Calculated properties

otherwise clean germanium (001)-(2×1) surface, reaction SnCl3* → SnCl2* + Cl* (decomposition of an adsorbed fragment; the group's Cl moves to a surface Ge atom that is bonded to its site, and its Sn atom bonds to a surface Ge atom that is bonded to its site) at neighbouring atoms of two dimers in one row (Ge-SnCl3 and Ge-Cl), surface cell area 2.56 nm² by r2SCAN+rVV10 (remark: the reference surface relaxed to a lower form; the saddle covers only part of the step; the saddle may be that of another motion; the surface rearranged as it relaxed) -> Cl-Ge distance at the transition state (a bond that the reaction forms) 5.31 Å, Sn-Ge distance at the transition state (a bond that the reaction forms) 4.99 Å, Sn-Cl distance at the transition state (a bond that the reaction breaks) 2.38 Å, lower bound on the transition state's imaginary frequency 24 cm-1